First-principles data

Crystal  Space group  System  Functional  Scalar surface stress ½ Tr f (positive if tensile) [N/m]
fcc Co  -  (100) face, Co termination above Co  r2SCAN meta-GGA  2.0
LiN3  C2/m  (11-1) face, N termination above LiN  r2SCAN meta-GGA  0.3
Cu2GeSe3  Cc  (010) face, CuGeSe2 termination above Cu2Se2  r2SCAN meta-GGA  0.8
AgAu3Zn2  Cmmm  (100) face, AgAu3Zn2 termination above AgAu3Zn2  r2SCAN meta-GGA  2.7
Ba10Cu5O17  P-1  (011) face, Ba5O5 termination above Cu5O7  r2SCAN meta-GGA  1.6
Sr6Pd2Au  P-31m  (10-10) face, half a layer of Sr2Au termination above Sr2Pd  r2SCAN meta-GGA  0.1
Ho2Al  Pnma  (101) face, Al termination above Ho and 2 Ho  r2SCAN meta-GGA  0.7
ZrNbCo2  P2_1/m  (10-1) face, Co termination above Zr  r2SCAN meta-GGA  1.3